Formula; Symmetry; System; Functional; Remark; Calculated band-gap energy [eV]; observed
ordered As2S1.5Te1.5; -; 2D form, both in-plane lattice constants changed by -1.5%; r2SCAN; -; 0.92; -
orthorhombic TaV2; No. 65; -; PBEsol; -; 0.00; TaV2 (C-15, Fd-3m): band gap 0 eV (a metal, no gap)
Co5Cu7; Cmmm; -; PBEsol; -; 0.00; -
monoclinic CaCdV2O7; No. 5; -; r2SCANh; -; 4.28; -
trigonal RbCoO6Br; No. 149; keeping the RbCoO6I lattice; PBEsol+DMFT; doubtful: the differences between the cells may be largely numerical noise or rounding; 0.33; -
FeSi5; I4/mcm; -3% biaxial strain in the (001) plane, other dimensions held; PBEsol; -; 0.00; -
tetragonal CaSc2Pt3; No. 123; uniaxial [001] strain of +3%; r2SCAN; -; 0.00; -
tetragonal CaAl2Te4; No. 97; +1% (110) biaxial strain; HSE06; -; 2.06; -